Computed values

Ba₃Ti₂O₆ in I4/mmm, #139
functional: r2SCAN meta-GGA
volume: 15.7 Å³ per atom

In4SnSe8 in R3m
functional: r2SCAN+rVV10
volume: 26.9 Å³ per atom

V₅SiC₂ in Cmcm, #63
functional: r2SCAN meta-GGA
volume: 11.2 Å³ per atom

BaCaNI in R-3m
functional: r2SCAN+rVV10
volume: 26.5 Å³ per atom